First-principles data

Q: What does rev-vdW-DF2 give for Mo(CO)(a) → Mo(a) + CO(a) on the Mo$_5$Si$_3$(110) surface terminated by Si (remark: this method puts whole depositions too far uphill)?
A: The ΔE$_{rxn}$ (species adsorbed separately) is 0.81 eV.

Q: What does optB88-vdW//rev-vdW-DF2 give for the reaction CuO(dmap)* → CuO* + dmap* on Cu(111) (dmap: 1-dimethylamino-2-propoxide) (remark: this method puts whole depositions too far uphill)?
A: The ΔE$_{rxn}$ (species adsorbed separately) is 0.58 eV.